Simulation summary

## AlN, Zn dopant on an Al site adjacent to a Si dopant on an Al site (Zn_Al–Si_Al), C1 geometry, q = +1
RPBE at r2SCAN's lattice results
mean distance from Si to 4 N neighbours (for the defect's Si): 1.775 Å

## GaN, Si dopant on a Ga site adjacent to a Cd dopant on a Ga site (Si_Ga–Cd_Ga), C1 geometry, q = 0
PBEsol at r2SCAN's lattice results
remark: the defect has a further local mode, which wasn't calculated
mean distance from Si to 4 N neighbours (for the defect's Si): 1.781 Å